Calculated properties

Compound & Symmetry & Method & Remark & E_f [eV per atom] \\
\hline
ZrAuGe2 & P4/nmm & HSE06 & - & -0.47 \\
Ba2HfPtO6 & Fm-3m & PBEsol & - & -2.54 \\
ordered W0.125Mo0.875 & I4/mmm & PET-OMat-S (machine-learned potential) & - & 0.00 \\
Hf2SiP3 & P-4m2 & HSE06 & doubtful: it includes the strain energy of another functional's geometry & -0.94 \\
Sr2Sc3InO8 & Cm & r²SCAN & - & -3.26 \\
Zn4SSeTe2 & Amm2 & r2SCAN+SOC & - & -0.69 \\
TaNbMo6 & P4/mmm & HSE06 & - & -0.11 \\
InGa2Al3N6 & P3m1 & PBEsol & - & -0.87 \\